First-principles data

## ordered BaZr₀.₅Ti₀.₅O₃ (Fm-3m, cubic)
r²SCAN+D3(BJ)-ATM results
remark: doubtful: the cell and its end members may not have kept one structure
energy relative to the composition-weighted average of BaTiO₃ and BaZrO₃ in their R3m forms: -0.603 meV per atom